formula & theory & remark & result \\
\hline
Sr$_{0.9}$Nb$_{0.1}$O$_{1.15}$/GaP heterojunction & r2SCAN with hybrid band edges & a learned potential made the glass; this method failed its lab check & conduction band step from GaP to Sr$_{0.9}$Nb$_{0.1}$O$_{1.15}$ 0.471 eV; valence band step from Sr$_{0.9}$Nb$_{0.1}$O$_{1.15}$ to GaP 1.696 eV \\
Cu$_3$Au(111)/ML GaS contact & r2SCAN+rVV10 with HSE06 band edges & this method failed a lab check: a barrier's change between two contacts, against spectra & Schottky barrier height for electrons 0.577 eV; Schottky barrier height for holes 2.698 eV \\
Hf$_{0.9}$Al$_{0.1}$O$_{1.19}$N$_{0.51}$/ML MoS$_2$ heterojunction & r2SCAN with hybrid band edges & a learned potential made the glass; this method failed its lab check & conduction band step from MoS$_2$ to Hf$_{0.9}$Al$_{0.1}$O$_{1.19}$N$_{0.51}$ 1.854 eV; valence band step from Hf$_{0.9}$Al$_{0.1}$O$_{1.19}$N$_{0.51}$ to MoS$_2$ 0.437 eV \\
amorphous Tm1O1.09N0.27 on Si & r2SCAN with hybrid band edges & a learned potential made the glass; this method failed its lab check; 4f levels left out & conduction band step from Si to Tm$_1$O$_{1.09}$N$_{0.27}$ 1.299 eV; valence band step from Tm$_1$O$_{1.09}$N$_{0.27}$ to Si 1.587 eV \\
ZrGa/GaP(110) & r2SCAN with HSE06 band edges & this method failed its lab check & Schottky barrier height for electrons 1.24 eV; Schottky barrier height for holes 1.00 eV \\
ZrB$_{12}$/AlN(000$\bar{1}$) & r2SCAN with HSE06 band edges & this method failed its lab check & Schottky barrier height for electrons 1.56 eV; Schottky barrier height for holes 4.04 eV \\
GdSi on Si(001), with segregated Te & r2SCAN with HSE06 band edges & this method failed its lab check; 4f levels left out & Schottky barrier height for electrons 0.36 eV; Schottky barrier height for holes 0.76 eV \\
VSn$_2$/Ge(001) & r2SCAN with HSE06 band edges & this method failed its lab check & Schottky barrier height for electrons 0.69 eV; Schottky barrier height for holes -0.03 eV \\
TaB$_2$(0001) on a Si$_3$Ge(112) [diamond structure (110)] substrate & r2SCAN+rVV10 with HSE06 band edges & this method failed a lab check: a barrier's change between two metals on one substrate & Schottky barrier height for electrons 0.30 eV; Schottky barrier height for holes 0.52 eV \\
Pt(001) on KCl(110) (rock salt structure) & r2SCAN+rVV10 with HSE06 band edges & - & Schottky barrier height for electrons 3.16 eV \\
Pd$_2$Si/CdTe(001) & r2SCAN with HSE06 band edges & this method failed a lab check: a barrier's change between two contacts on one III–V crystal; this method failed a lab check: a barrier's change between two nitrides or other such compounds on Si or Ge & Schottky barrier height for electrons 0.55 eV; Schottky barrier height for holes 0.69 eV \\
Zr-terminated SrZrO$_3$(101)–Mo(110) interface & r2SCAN+rVV10 with HSE06 band edges & - & Schottky barrier height for electrons 1.56 eV \\